Computed values

compound	system	theory	result
1H-MoSe2 monolayer, free-standing, with one top-side Se point vacancy and one Co atom	deposited from above, final relaxed position, 80 atoms in the periodic sheet	r2SCAN+rVV10	E_HOMO vs. vacuum level on the side with the atom -5.16 eV; energy of the lowest unoccupied state referenced to the atom-side vacuum level -4.29 eV
individual Cr atom on a free-standing 1H-MoSe2 membrane with a hole of one Mo atom and the six Se atoms bonded to it	adatom at its adsorption site, supercell with 74 sheet atoms	r2SCAN+rVV10	E_HOMO vs. vacuum level on the side with the atom -5.42 eV; energy of the lowest unoccupied state referenced to the atom-side vacuum level -5.17 eV
free-standing monolayer 1H-WSe2 with a vacancy of one W and all its six Se neighbours	74-atom supercell of the sheet	HSE06+rVV10 on r2SCAN+rVV10 geometries	HOMO energy relative to the vacuum level -5.53 eV; lowest unoccupied eigenvalue aligned to the vacuum level -4.79 eV
one K atom on unsupported monolayer h-BN with a hole formed by removing one N and its three neighbours, its 6 rim atoms replaced with O	adatom at its adsorption site, supercell with 68 sheet atoms	r2SCAN+rVV10	E_HOMO vs. vacuum level on the side with the atom -2.15 eV; energy of the lowest unoccupied state referenced to the atom-side vacuum level -1.73 eV
one Ti atom on free-standing monolayer 1H-WSe2 with a vacancy of one W and all its six Se neighbours	where it lands, in a periodic sheet of 74 atoms	HSE06+rVV10 on r2SCAN+rVV10 geometries	E_HOMO vs. vacuum level on the side with the atom -5.57 eV; energy of the lowest unoccupied state referenced to the atom-side vacuum level -5.14 eV
one Ir atom on an unsupported 1H-MoS2 monolayer in which a single Mo is replaced with Re	adatom at its adsorption site, supercell with 81 sheet atoms	HSE06+rVV10 on r2SCAN+rVV10 geometries	E_HOMO vs. vacuum level on the side with the atom -5.93 eV; energy of the lowest unoccupied state referenced to the atom-side vacuum level -4.19 eV
Mn single atom on suspended monolayer h-BN containing a four-atom vacancy cluster (B + 3 nearest neighbours)	adatom at its adsorption site, supercell with 68 sheet atoms	HSE06+rVV10 on r2SCAN+rVV10 geometries	E_HOMO vs. vacuum level on the side with the atom -3.45 eV; energy of the lowest unoccupied state referenced to the atom-side vacuum level -2.18 eV
one Ta atom on an unsupported 1H-MoS2 monolayer in which a single Mo is replaced with Nb	adatom at its adsorption site, supercell with 81 sheet atoms	r2SCAN+rVV10	E_HOMO vs. vacuum level on the side with the atom -4.77 eV; energy of the lowest unoccupied state referenced to the atom-side vacuum level -4.30 eV
one Ru atom on a free-standing 1H-MoSe2 monolayer with a top-bottom Se vacancy pair at the closest possible separation	adatom at its adsorption site, supercell with 79 sheet atoms	HSE06+rVV10 on r2SCAN+rVV10 geometries	E_HOMO vs. vacuum level on the side with the atom -5.40 eV; energy of the lowest unoccupied state referenced to the atom-side vacuum level -4.05 eV
one Re atom on free-standing monolayer 1T-PtSe2 with one Se vacancy in the upper face	where it lands from above, in a periodic sheet of 47 atoms	HSE06+rVV10 on r2SCAN+rVV10 geometries	E_HOMO vs. vacuum level on the side with the atom -5.97 eV; energy of the lowest unoccupied state referenced to the atom-side vacuum level -4.06 eV
one Ti atom on a free-standing 1H-MoSe2 sheet with an O impurity on one Se site of the upper surface	deposited from above, final relaxed position, 81 atoms in the periodic sheet	r2SCAN+rVV10	E_HOMO vs. vacuum level on the side with the atom -4.28 eV; energy of the lowest unoccupied state referenced to the atom-side vacuum level -3.92 eV
1H-MoSe2 monolayer, free-standing, with one top-side Se point vacancy and one Cu atom	deposited from above, final relaxed position, 80 atoms in the periodic sheet	r2SCAN+rVV10	E_HOMO vs. vacuum level on the side with the atom -4.87 eV; energy of the lowest unoccupied state referenced to the atom-side vacuum level -4.51 eV
single Pd atom on a freestanding h-BN sheet, one layer thick, with one B atom removed	adatom at its adsorption site, supercell with 71 sheet atoms	HSE06+rVV10 on r2SCAN+rVV10 geometries	E_HOMO vs. vacuum level on the side with the atom -5.36 eV; energy of the lowest unoccupied state referenced to the atom-side vacuum level -3.70 eV
single Pd atom on freestanding 1H-WSe2 monolayer with two adjacent Se column vacancies (four Se atoms missing)	adatom at its adsorption site, supercell with 77 sheet atoms	r2SCAN+rVV10	E_HOMO vs. vacuum level on the side with the atom -5.26 eV; energy of the lowest unoccupied state referenced to the atom-side vacuum level -4.40 eV
1T-PtS2 monolayer, free-standing, with one top-side S point vacancy and one Ir atom	deposited from above, final relaxed position, 47 atoms in the periodic sheet	r2SCAN+rVV10	E_HOMO vs. vacuum level on the side with the atom -6.13 eV; energy of the lowest unoccupied state referenced to the atom-side vacuum level -5.25 eV
lone molybdenum adatom on suspended monolayer 1H-WSe2 with a tungsten monovacancy	deposited from above, final relaxed position, 80 atoms in the periodic sheet	HSE06+rVV10 on r2SCAN+rVV10 geometries	E_HOMO vs. vacuum level on the side with the atom -4.99 eV; energy of the lowest unoccupied state referenced to the atom-side vacuum level -4.05 eV